{"formula": "Ca5Zn2Sn5", "sg": "Immm", "xc": "r2SCAN", "single-crystal elastic constant C44 [GPa]": 18.4, "single-crystal elastic constant C55 [GPa]": 36.0, "single-crystal elastic constant C66 [GPa]": 32.6}
{"formula": "C11H14BrKN4O2Pt", "sg": "C2/m", "xc": "r2SCAN+rVV10", "remark": "elastically unstable", "single-crystal elastic constant C44 [GPa]": 1.1, "single-crystal elastic constant C55 [GPa]": 6.5, "single-crystal elastic constant C66 [GPa]": -0.2, "single-crystal elastic constant C15 [GPa]": 11.0, "single-crystal elastic constant C25 [GPa]": -0.8, "single-crystal elastic constant C35 [GPa]": 0.8}
{"formula": "C9H10O4", "sg": "P1", "xc": "r2SCAN+rVV10", "single-crystal elastic constant C44 [GPa]": 9.3, "single-crystal elastic constant C55 [GPa]": 22.6, "single-crystal elastic constant C66 [GPa]": 7.0, "single-crystal elastic constant C14 [GPa]": -1.5, "single-crystal elastic constant C15 [GPa]": 9.9, "single-crystal elastic constant C16 [GPa]": -0.8}
{"formula": "K2(HCO3)F·H2O", "sg": "P2_1/m", "xc": "r2SCAN", "single-crystal elastic constant C44 [GPa]": 7.0, "single-crystal elastic constant C55 [GPa]": 13.9, "single-crystal elastic constant C66 [GPa]": 1.8, "single-crystal elastic constant C15 [GPa]": -5.8, "single-crystal elastic constant C25 [GPa]": -0.4, "single-crystal elastic constant C35 [GPa]": -1.7}